Calculated properties

compound  system  method  remark  result
hydroxylated monoclinic HfO2(-111), with 2.3 terminal OH and 2.3 bridging OH per nm², then modified (OH replaced by Cl: 3.1 per nm²)  recoil ejection of Cl from the surface, kick along the outward normal to the Cl atom, which has 2 Cl-Hf bonds to the surface and lies 0.28 Å below the highest atom, 1.31 nm² cell at 0 K, one trajectory after a recoil of 6.889 eV  r²SCAN molecular dynamics  the fragment may still share charge with the slab where its flight was stopped  upward displacement of the Cl atom at 80.75 fs 3.53 Å
β-Si3N4(0001) with 6.0 NH2 and 6.0 NH per nm², then modified (NH2 replaced by Cl: 0.7 per nm²)  recoil ejection of Cl from the surface, Cl atom 0.48 Å below the topmost atom, with 1 Cl-Si bond to the surface, 6.45 eV recoil along the outward surface normal, 1.50 nm² cell, 0 K, single trajectory  r²SCAN molecular dynamics  the fragment may still share charge with the slab where its flight was stopped  upward displacement of the Cl atom at 8.8 fs 0.51 Å; upward displacement of the Cl atom at 19.3 fs 1.06 Å; upward displacement of the Cl atom at 29.8 fs 1.56 Å; upward displacement of the Cl atom at 40.3 fs 2.02 Å; upward displacement of the Cl atom at 52.3 fs 2.51 Å